formula, symmetry, method, remark, magnetization M [μB/atom]
double perovskite La2NiPtO6, -, PBE, -, 0.2
ZrRhSb, F-43m, r²SCAN, -, 0.0
B7C2N7, No. 160, r²SCAN, -, 0.0
MgIrPdGa, No. 216, r²SCAN, -, 0.0
K2InCrCl6, No. 166, r²SCAN+U, -, 0.0
Ca4FeO5, No. 8, r²SCAN+U, -, 0.0
Zn2NCl, No. 33, PBE, -, 0.0
Tb2CuGe4O12, P-1, PBE, 4f moments left out, 0.0
MnThF6, No. 65, r²SCAN, -, 0.0
RhPtAg2Cd4, No. 99, r²SCAN+rVV10, -, 0.0
LiLa3MnSb4, No. 24, r²SCAN, -, 0.0
BaHf2NbN5, No. 71, r²SCAN, -, 0.0